{"compound": "Br1 Cl3 Fr1 K2 Rb1", "space_group": "Pm", "method": "MS1", "E_mix (ref. FrRbK2Cl4 and FrRbK2Br4, both P2/m) [meV/atom]": 1.826}